DFT results

compound & functional & remark & result \\
\hline
fluorine incorporated in place of oxygen in an amorphous Ga-Zn-O network (Ga-to-Zn ratio of 2 to 1) & HSE06 (relaxed in HSE06) & a learned potential made the glass; not checked against measurements & standard deviation σ of the site-resolved reaction energies for filling oxygen vacancies of charge 0 from ½F2 to give defects of charge +1 with the Fermi level at the bottom of the conduction band 0.41 eV; standard deviation σ of the site-resolved reaction energies for filling oxygen vacancies of charge +2 from ½F2 to give defects of charge +1 with the Fermi level at the bottom of the conduction band 0.47 eV \\
chlorine incorporated in place of oxygen in an amorphous Ga-Zn-O network (Ga-to-Zn ratio of 1 to 5) & DFT (r2SCAN) & a learned potential made the glass; not checked against measurements & standard deviation σ of the site-resolved reaction energies for filling oxygen vacancies of charge +2 from ½Cl2 to give defects of charge +1 with the Fermi level at the bottom of the conduction band 0.71 eV \\